Calculated properties

Formula  Symmetry  Case  Functional  Result
Y3C  R-3m  at 1.5 GPa  DFT (r2SCAN)  N(E) within ~0.2 eV of E_F 1.051 states/eV per atom; mean magnitude of the group velocity on the Fermi surface 1.837 10⁵ m/s
Co2NiAl4  R-3m  -  DFT (r2SCAN)  bulk modulus B_0 159 GPa
cobalt copper selenide (Co4CuSe8)  F-43m, #216  -  PET-OMat-S (machine-learned potential)  bulk modulus B_0 56 GPa
calcium bismuth niobium oxide (Ca2BiNbO6)  C2/m, #12  -1% strain applied along the [010] axis  mBEEF  computed bandgap 2.18 eV